Calculated properties

According to r²SCAN, LuAlO<sub>3</sub> (space group R-3c, #167) has a computed band gap of 6.04 eV.

At the HISS level, ScGe (space group Cmcm) (+3% shear strain between [001] and [100]) shows a computed band gap of 0.00 eV.

According to optB86b-vdW, B<sub>4</sub>AsP<sub>3</sub> (space group Cm, #8) (remark: doubtful) has a mean electron mass of 0.35 m_e.

According to r²SCAN, AlN (space group P4<sub>2</sub>/mnm, #136) (+3% uniaxial strain along [110], other dimensions held) has an energy relative to the unstrained cell of 10.28 meV/atom and a uniaxial stress, positive in tension of 10.35 GPa.

According to M06-SX, monoclinic RbAsS2 (space group #9) (under biaxial strain of -1% in the (010) plane) has a computed band gap of 3.05 eV.

At the vdW-DF2 level, TiWCN (space group I4<sub>1</sub>md, #109) shows a volume of 10.8 Å³/atom.

At the SevenNet-0 (machine-learned potential) level, TiRu<sub>3</sub>B (space group Pm-3m, #221) shows an energy of formation of -0.36 eV/atom.

At the PET-MAD-S 1.6 (machine-learned potential) level, CaCuO2 (space group P4/mmm) shows a volume of 11.6 Å³/atom.